First-principles data

When the point defect Ga_Ge in CaNiAgGe (space group P4/nmm) (substitution level 1/8) is calculated with DFT-PBEsol, the ΔE_sub is 0.39 eV.
We ran DFT-PBEsol on Sn3Ge2Si (space group I-4m2) and found that its bulk modulus B0 is 55 GPa.
When YClBr2 (space group C2/m) is calculated with HSE06+D3(BJ), the calculated minimum direct band gap is 5.095 eV.
We ran PBEsol+D3(BJ) on the neutral point defect V_In (site 3 of 3) in ordered In0.375Ga0.625Te0.125Se0.875 (space group P3m1) (relative to the pure elements, supercell of 48 atoms) (remark: doubtful: it includes the strain energy of another functional's geometry) and found that its formation energy is 2.21 eV.
We ran HSE06+D3(BJ) on a sheet of Ti2Pt3S5Se5 (space group Cm) (2 layers) (remark: doubtful: the cells may differ in a second way, such as a distortion that only some of them made, so their differences needn't come from the stated change) and found that its calculated energy gap is 0.84 eV.
When HfCoSi(010) surface (space group Pnma) (7.6 Å thick) is calculated with vdW-DF2, the calculated energy gap is 0.00 eV.
When FePd6Cu2 (space group Fmmm) is calculated with DFT (r2SCAN), the calculated energy gap is 0.00 eV.
When Fe8GaSn5Ge2 (space group I4/mmm) is calculated with MACE-MPA-0 (machine-learned potential), the bulk modulus B0 is 64 GPa.
We ran MACE-MPA-0 (machine-learned potential) on TaNb2VN4(11-20) surface (space group P3m1) (4.3 Å thick) and found that its surface energy γ is 2.27 J/m^2.
When the point defect Br_S (site 2 of 3) in wurtz-stannite Ag2CdGeS4 (substitution level 1/16) is calculated with hybrid DFT (HSE06), the ΔE_sub is 1.09 eV.
When a two-dimensional (2D) nanosheet of NpSeO5 (space group P2_1/m) (1L) is calculated with r2SCAN+D3(BJ), the electron affinity χ is 5.79 eV.
When the neutral point defect V_Pd in PdNi3B2 (space group Fmm2) (calculated in a cell of 36 atoms) is calculated with hybrid DFT (HSE06), the average DOS within approximately ±0.4 eV of the Fermi level is 0.372 states/eV per atom.